{"formula": "surface reaction N₂H₄(ads) → NH₂NH(ads) + H(ads) on Cp-covered Mo(110) (1.7 Cp nm⁻²)", "case": "1.75 nm² cell", "xc": "harmonic transition-state theory on rev-vdW-DF2", "remark": "this method missed its lab check on clean surfaces' barriers", "log10 of the forward rate constant in s⁻¹ at 200 °C": 9.5, "log10 of the forward rate constant in s⁻¹ at 300 °C": 10.1, "log10 of the forward rate constant in s⁻¹ at 400 °C": 10.5, "300 °C reverse rate constant per site at unit coverages, log10(k/s⁻¹)": -1.9}
{"formula": "reaction tmm* → CH2C(CH)CH2* + H* on Ru(10-15)", "case": "tmm: trimethylenemethane", "xc": "harmonic transition-state theory on rev-vdW-DF2", "remark": "this method missed its lab check on barriers", "log10 of the forward rate constant in s⁻¹ at 200 °C": 8.3, "log10 of the forward rate constant in s⁻¹ at 300 °C": 9.2, "log10 of the forward rate constant in s⁻¹ at 400 °C": 9.8, "300 °C reverse rate constant per site at unit coverages, log10(k/s⁻¹)": 4.6}
{"formula": "reaction MoF* → Mo* + F* on Mo/Si-terminated tetragonal MoSi2(110)", "xc": "harmonic transition-state theory on r2SCAN+rVV10//rev-vdW-DF2", "remark": "the same calculation in rev-vdW-DF2 missed its lab check on barriers", "log10 of the forward rate constant in s⁻¹ at 200 °C": 0.9, "log10 of the forward rate constant in s⁻¹ at 300 °C": 2.9, "log10 of the forward rate constant in s⁻¹ at 400 °C": 4.3, "300 °C reverse rate constant per site at unit coverages, log10(k/s⁻¹)": 10.8}
{"formula": "reaction Ta(N(CH3)2)(NH)* → Ta(N(CH3)2)N* + H* on N-terminated ε-TaN(10-11)", "xc": "harmonic transition-state theory on r2SCAN+rVV10//rev-vdW-DF2", "remark": "the same calculation in rev-vdW-DF2 missed its lab check on barriers", "log10 of the forward rate constant in s⁻¹ at 200 °C": 7.2, "log10 of the forward rate constant in s⁻¹ at 300 °C": 8.4, "log10 of the forward rate constant in s⁻¹ at 400 °C": 9.2, "300 °C reverse rate constant per site at unit coverages, log10(k/s⁻¹)": -0.2}
{"formula": "the reaction IrH(CO)2* → Ir(CO)2* + H* on Ir(111)", "xc": "harmonic transition-state theory on optB88-vdW//rev-vdW-DF2", "remark": "the same calculation in rev-vdW-DF2 missed its lab check on barriers", "log10 of the forward rate constant in s⁻¹ at 200 °C": 10.7, "log10 of the forward rate constant in s⁻¹ at 300 °C": 11.0, "log10 of the forward rate constant in s⁻¹ at 400 °C": 11.2, "300 °C reverse rate constant per site at unit coverages, log10(k/s⁻¹)": 10.8}
{"formula": "reaction Rh(cyclo[CCH2CH2CHCHCH2CH2CH])(acac)* → Rh(acac)* + cyclo[CCH2CH2CHCHCH2CH2CH]* on Rh(211)", "case": "acac: acetylacetonate", "xc": "harmonic transition-state theory on optB88-vdW//rev-vdW-DF2", "remark": "the same calculation in rev-vdW-DF2 missed its lab check on barriers; the barrier may be far too high, as the path may not begin at the reactant's lowest pose; DFT didn't follow the whole path", "log10 of the forward rate constant in s⁻¹ at 200 °C": 7.2, "log10 of the forward rate constant in s⁻¹ at 300 °C": 8.6, "log10 of the forward rate constant in s⁻¹ at 400 °C": 9.5, "300 °C reverse rate constant per site at unit coverages, log10(k/s⁻¹)": 5.5}
{"formula": "AlH(CH₃)₂I* → AlH(CH₃)I* + CH₃* on Al-terminated θ-CuAl₂(001)", "xc": "harmonic transition-state theory on rev-vdW-DF2", "remark": "this method missed its lab check on barriers", "log10 of the forward rate constant in s⁻¹ at 200 °C": 5.0, "log10 of the forward rate constant in s⁻¹ at 300 °C": 6.1, "log10 of the forward rate constant in s⁻¹ at 400 °C": 6.9, "300 °C reverse rate constant per site at unit coverages, log10(k/s⁻¹)": 4.3}
{"formula": "the reaction SiCl3F* → SiCl2F* + Cl* on Ru/Si-terminated CsCl-type RuSi(110)", "xc": "harmonic transition-state theory on RPBE//rev-vdW-DF2", "remark": "DFT didn't follow the whole path; the reactant is unbound in this method, so this means little", "log10 of the forward rate constant in s⁻¹ at 200 °C": 0.6, "log10 of the forward rate constant in s⁻¹ at 300 °C": 2.6, "log10 of the forward rate constant in s⁻¹ at 400 °C": 3.9}
{"formula": "surface reaction Ti(CH₃)Cl₃* + H* → Ti(CH₃)Cl₂* + HCl* on the Si-terminated (111) surface of C54 TiSi₂", "xc": "harmonic transition-state theory on rev-vdW-DF2", "remark": "this method missed its lab check on barriers", "log10 k_fwd (s⁻¹ per site, unit coverages) at 200 °C": -2.5, "log10 k_fwd (s⁻¹ per site, unit coverages) at 300 °C": 0.4, "log10 k_fwd (s⁻¹ per site, unit coverages) at 400 °C": 2.4}
{"formula": "reaction Mo((CH3)3CN)2N* → Mo((CH3)3CN)N* + (CH3)3CN* on Mo/N-terminated β-Mo2N(001)", "xc": "harmonic transition-state theory on rev-vdW-DF2", "remark": "this method missed its lab check on barriers; the program warned about an electronic state; the saddle has no imaginary mode on a rigid slab", "log10 of the forward rate constant in s⁻¹ at 200 °C": 3.4, "log10 of the forward rate constant in s⁻¹ at 300 °C": 5.0, "log10 of the forward rate constant in s⁻¹ at 400 °C": 6.1, "300 °C reverse rate constant per site at unit coverages, log10(k/s⁻¹)": 5.9}